{"formula": "magnesium replacing aluminum paired with oxygen replacing nitrogen at the 180-degree domain wall on (10-10) in wurtzite AlN", "case": "zigzag inversion domain boundary (IDB*), charge state q = 0, defect at fractional coordinates (0.333, 0.667, 0) and (-0.333, 0.333, 0) of the non-polar parent cell, one defect per 185 Å² of wall, planar wall motion", "xc": "PBEsol on r²SCAN+rVV10 geometries", "remark": "not checked against measurements", "highest overall climb for the wall to pass the defect (easier direction) [eV]": 5.808, "highest overall climb for the wall to pass the defect (harder direction) [eV]": 5.808, "barrier for the same area of wall without the defect [eV]": 5.594}
{"formula": "Gd_Hf + V_O complex at the (100)-plane 180° domain wall in Pca2₁ orthorhombic Hf0.5Zr0.5O2", "case": "polar layers in register with the tetragonal pattern reversed, cation planes alternating along c, +1 charge state, complex at non-polar parent-cell coordinates (0, 0, 0) and (0.25, -0.25, 0.25), 3-fold O site, one defect per 51 Å² wall area, wall motion with O crossing the cation layer plane", "xc": "LDA on r²SCAN+rVV10 geometries", "remark": "not checked against measurements; the wall slides freely from some places; a well on the path isn't counted; uncorrected for its images' field, which can attract the wall", "highest overall climb for the wall to pass the defect (easier direction) [eV]": 1.362, "highest overall climb for the wall to pass the defect (harder direction) [eV]": 1.381}
{"formula": "La impurity replacing Hf at the 180° DW on (010) in the polar o-phase (Pca2_1) of Hf0.5Zr0.5O2", "case": "tetragonal pattern retained, polar layers in registry, alternating cation planes along c, -2% biaxial strain perpendicular to the polar axis, charge state -1, defect at fractional (0, 0, 0) of the non-polar parent, 53 Å² of wall area per defect, wall motion with oxygen remaining inside its cation tetrahedron", "xc": "PBEsol on r²SCAN+rVV10 geometries", "remark": "not checked against measurements; the wall slides freely from some places; uncorrected for its images' field, which can attract the wall", "highest overall climb for the wall to pass the defect (easier direction) [eV]": 0.543, "highest overall climb for the wall to pass the defect (harder direction) [eV]": 0.641}